Computed values

| Crystal | Case | Functional | Solute-to-nearest-Rh distance for the Ru solute [Å] | net Bader charge of the Ru solute [e] | Hirshfeld-projected local moment on the Ru impurity atom [μ_B] | Voronoi cell volume of the Ru solute [Å³] |
|---|---|---|---|---|---|---|
| Ru in the Σ5 (001) twist grain boundary of FCC Rh | most favorable segregation site, 1 solute per 0.72 nm² | r2SCAN | 2.61 | 0.25 | 0.00 | 13.5 |